Simulation summary

## regular C-C bond with added 2 F near the interface of SiO2 on the polar faces of 4H-SiC (model 4), 1.1 Å into the 4H-SiC from interface 1, the Si face, (0001), of 4H-SiC against SiO2
r2SCAN results
remark: one site in one model; one charge is only metastable; the passivant doesn't stay bonded at the defect; the defect moves or rebonds away from this site; the same calculation in HSE06 missed its lab check
(+2/+1) charge transition level above the VBM of 4H-SiC: -0.45 eV
(+1/0) charge transition level above the VBM of 4H-SiC: -0.07 eV